Simulation summary

At the SCAN+rVV10 level, BaCa₃O₄ [Pm3̄m, no. 221] shows a formation energy of -3.04 eV per atom. According to r2SCAN+rVV10, Rb₂PdPtO₄ [Amm2, no. 38] has a density of states within about 0.2 eV of the Fermi level of 0.735 states/eV per atom. According to BEEF-vdW, Ta₅Ru [C2/m, no. 12] (remark: doubtful: it includes the strain energy of another functional's geometry) has a formation energy of -0.20 eV per atom. According to rVV10, C₁₄F₈S₂ [P2₁/c, no. 14] (remark: without LO-TO splitting) has a highest zone-center phonon of 1611 cm⁻¹.